Task: estimate the r2SCAN meta-GGA result for an unsupported (0001) film with a thickness of 0.72 nm, made of tantalum nitride (TaN) in P-6m2, #187 (5 atomic layers, both faces Ta-terminated, with 6.7 F atoms/nm² adsorbed in an ordered layer on the top face) (remark: magnetic here, unlike the bulk, perhaps spuriously; not relaxed again in its lowest spin state).
Answer: relaxed interlayer spacing d_1,2 (layers numbered from the top) 1.424 Å, relaxed interlayer spacing d_2,3 (layers numbered from the top) 1.460 Å and relaxed interlayer spacing d_3,4 (layers numbered from the top) 1.410 Å

Task: estimate the r2SCAN meta-GGA result for vacancy-mediated Cd diffusion in dinickel silicide (Ni2Si) in Pnma, #62 (on Ni's site, paired with a vacancy of Ni, axes b < a < c, rich limits set by the pure elements or spontaneous vacancies, ignoring other compounds) (remark: this method missed its lab check; diffusion in real samples may be far faster).
Answer: activation energy for diffusion including vacancy formation in the nickel-rich limit 2.22 eV and activation energy for diffusion including vacancy formation in the silicon-rich limit 1.43 eV

Q: What does optB88-vdW//rev-vdW-DF2 give for cyclo[CH(O)CHCHCHCHCH]* + O* → cyclo[CCHCHCH(O)CHCH]* + OH* on Ir(100) (remark: not checked against measurements)?
A: The ΔEr (each adsorbed species calculated separately) is -0.01 eV.

Task: estimate the r2SCAN meta-GGA result for vacancy-mediated Ge diffusion in molybdenum mononitride (MoN) in Pnma, #62 (on Mo's site, paired with a vacancy of Mo, axes b < c < a) (remark: not checked against measurements; the perfect host can distort, which makes this less sure; a structure wasn't relaxed in its final electronic state; activation energies built on it missed their lab check).
Answer: migration energy along [010] 2.78 eV, upper bound on the migration barrier for three-dimensional diffusion 3.44 eV and highest saddle-point energy for solute jumps, relative to the most stable solute–vacancy pair 2.78 eV

Task: estimate the rev-vdW-DF2//r²SCAN+rVV10 result for the reaction O-H* + ZnEt2 → O-ZnEt* + C2H6 (first ligand exchange) on hydroxylated α-Al2O3(0001), with 5.1 terminal OH and 5.1 bridging OH per nm² (1.37 nm² cell) (remark: r2SCAN+rVV10 missed its lab check on barriers).
Answer: forward barrier from the adsorbed state 0.65 eV, ΔETS (vs. separated reactants) 0.12 eV, reverse energy barrier from the product state before desorption 2.03 eV and overall Ea (max. rise from any state to a later state, incl. desorption) 0.65 eV

Q: What does r²SCAN+rVV10 give for 3-atom Zn cluster on clean W2N(001) in the tetragonal β-Mo2N structure type (lowest form found, unreacted with the surface) (remark: this method missed its lab check; the slab's magnetism may be an artefact; the surface is metastable, as it has a lower form)?
A: The excess energy per atom relative to the bulk metal is -0.38 eV and the Eb/n relative to isolated gas-phase atoms (positive = bound) is 2.06 eV.

Task: estimate the HSE06 ΔSCF on r²SCAN geometries result for an In atom (with a share of the trapped electrons; neighbours O at 2.16, 2.19, 2.24, 2.28 and 2.30 Å; nearest metal In at 3.06 Å; 2.09 Å from the defect) at an O vacancy with one H 2.8 Å away (charge -1; as H on metal; the missing O was bonded to 4 In; the metals nearest to the vacant site are In at 1.8 Å, In at 2.1 Å, In at 2.1 Å, In at 2.6 Å and In at 3.7 Å) in amorphous form of In2O3 (remark: not checked against measurements; a learned potential made the glass; it may ionize in a larger cell; metals trap two of the electrons, and in HSE06 such forms are almost never as stable as charge +1; without the cell's charged background, about 0.2 eV higher per unit of positive charge).
Answer: XPS chemical shift ΔEb of the In 3d level relative to its mean in the defect-free film 0.05 eV

Q: What does RPBE//rev-vdW-DF2 give for the reaction HI* → H* + I* on Ru(0001) precovered with 1.3 PhEt per nm² (1.59 nm² cell, PhEt: ethylbenzene) (remark: not checked against measurements)?
A: The ΔEr (each adsorbed species calculated separately) is -2.19 eV.

Task: estimate the r²SCAN + Kubo-Greenwood on PBEsol geometries result for antisite mixing between the sublattices of ruthenium aluminide (RuAl) in Pm-3m, #221 (long-range order parameter 0.00, where 1 is ordered and 0 random, begun with parallel moments, atoms at rest, averaged over directions, two spin channels in parallel) (remark: not checked against measurements; spin mixing could raise it; a cell changed shape, which a film might not allow; it may no longer have this structure; this functional tends to overestimate metals' moments; relaxed without spin).
Answer: residual electrical resistivity 193 uOhm cm

Q: What does r²SCAN+rVV10//rev-vdW-DF2 give for Al(iPr-amd)(CH3) adsorbed on Al/Cu-terminated η2-CuAl(001) (axes b < c < a) (iPr-amd: N,N'-diisopropylacetamidinate) (remark: the same calculation in rev-vdW-DF2 missed its lab check)?
A: The E_form using solid Al and CH4, NH3 and H2 gases as references is 5.30 eV.

Task: estimate the HSE06 on r²SCAN geometries result for an In atom (bonded to 5 O; to 6 O without the defect; 3.88 Å from the defect) at an O vacancy holding two H (charge +2; as one H on metal and a hydroxyl; the missing O was bonded to 1 In, 1 Ga and 1 Zn; nearest metals Zn at 1.9 Å, Ga at 1.9 Å, In at 2.3 Å, Ga at 3.3 Å and In at 3.7 Å) in amorphous 3:2:1 indium-gallium-zinc oxide (remark: such values missed their lab check, which had only other elements; a learned potential made the glass).
Answer: ¹¹⁵In quadrupolar coupling constant C_Q -163 MHz

Task: estimate the DFT-LDA result for a parallel bilayer of GaS sliding from AbbA BccB to AbbA CaaC stacking (at +2% biaxial strain, sites lettered from the bottom, anions in capitals) (remark: not checked against measurements; the LDA lacks long-range dispersion).
Answer: interlayer adhesion energy 8.79 meV Å⁻²